Computed values

Within GGA-PBEsol, B-Nb$_2$O$_5$ is found to have a m$_e$* of 1.20 mₑ. Measurements on Nb2O5 (phase not stated) find an electron mass of 3 m_e (density-of-states).
Within LAK, ordered AlTe$_{0.25}$Se$_{0.25}$S$_{0.5}$ (P3m1, trigonal) (at 1.5 GPa) (remark: doubtful) is found to have a m$_e$* of 0.67 mₑ.
BaSrTiSnO$_6$ (P4$_2$/mmc, tetragonal) was studied in GGA-PBE (remark: doubtful), where its m$_e$* equals 0.49 mₑ.
Sc$_2$LaAlO$_6$ (scandium lanthanum aluminum oxide) (R3, rhombohedral) (on the lattice of Sc2InAlO6) was studied in MS2, where its m$_e$* equals 2.29 mₑ.
ordered Ba$_{0.5}$Sr$_{0.5}$TiO$_3$ (Fm$\bar{3}$m, cubic) was studied in GGA-PBE, where its m$_e$* equals 0.60 mₑ.
Al$_6$Sb$_5$As (Pm, monoclinic) (+3% uniaxial strain along [100]) was studied in RPBE, where its m$_e$* equals 0.13 mₑ.
YAlN2 (I41/amd) was studied in WC, where its m$_e$* equals 0.34 mₑ.
ordered Ge$_{0.25}$Si$_{0.75}$O$_2$ (P2/m, monoclinic) was studied in r²SCAN, where its m$_e$* equals 0.47 mₑ.
Within GGA-PBEsol, ordered Al$_{0.5}$In$_{0.5}$GaS$_3$ (R3, rhombohedral) (+1.2% biaxial strain in the (0001) plane) is found to have a m$_e$* of 0.10 mₑ.
Within GGA-PBE, LaSc$_2$F$_9$ (lanthanum scandium fluoride) (Cmmm, orthorhombic) (remark: doubtful) is found to have a m$_e$* of 2.95 mₑ.
Within GGA-PBE, ordered Sr$_{0.5}$Ca$_{0.5}$O (R$\bar{3}$m, rhombohedral) is found to have a m$_e$* of 0.55 mₑ.
GeHfO$_4$ (Cmmm, orthorhombic) was studied in GGA-PBE, where its m$_e$* equals 0.32 mₑ.